MoOF3 (space group I4mm) by r2SCAN+D4 -> net magnetic moment μ 0.00 μB per atom
In2Te3 (space group Cc) by HSEsol -> theoretical minimum vertical gap between the valence and conduction bands 1.30 eV, volumetric mass density 5.77 g/cm³, energy relative to competing phases -6 meV per atom [observed: In2Te3 (F-43m): smallest direct gap 1.14 eV (298 K); In2Te3 (sphalerite, F-43m): density 5.8 g/cm³ (high-temperature form)]
SrBe2P2 (space group I4/mmm) by r²SCAN -> theoretical band gap 1.02 eV
LuC (space group Fm-3m) by r²SCAN -> formation energy -0.25 eV per atom